Simulation summary

crystal & case & method & remark & activation barrier from reactants adsorbed at infinite separation [eV] \\
\hline
the reaction Ru(chd)(CO)3* + O* → Ru(chd)(CO)2* + CO2* on Ru(10-11) & chd: 1,3-cyclohexadiene & optB88-vdW//rev-vdW-DF2 & the same calculation in rev-vdW-DF2 missed its lab check; only an estimate, as no saddle converged & 1.59 \\
step in which adsorbed MoF$_6$ and adsorbed Zn react to give adsorbed MoF$_5$ and adsorbed ZnF on Mo(110) & - & RPBE//rev-vdW-DF2 & an adsorbed state has a lower form, perhaps behind a barrier; only an estimate, as no saddle converged; further bonds break past the saddle & 0.35 \\